Computed values

- In2Se (I41/amd): r2SCAN+rVV10 calculated band gap 0.00 eV
- orthorhombic Ba2GeN2 (Cmce): hybrid DFT (HSE06) calculated band gap 0.00 eV
- orthorhombic PdFe3Hf4 (Pmmm): DFT (r2SCAN) calculated band gap 0.00 eV
- CsBS2 (R-3c): hybrid DFT (HSE06) calculated band gap 3.85 eV
- Rb2PmUTe4 (P2/m): hybrid DFT (HSE06) (remark: 4f levels left out) calculated band gap 1.06 eV
- orthorhombic MoSc3C3 (Cmcm): DFT (r2SCAN) calculated band gap 0.00 eV
- WRuP (Pnma): DFT (r2SCAN) calculated band gap 0.00 eV
- rhombohedral AgLaSeS (R-3m): hybrid DFT (HSE06) calculated band gap 2.57 eV